DFT results

Calculations on Cd2HgSSe2 [P3m1] with Stillinger-Weber (force field) yield a bulk elastic modulus of 56 GPa.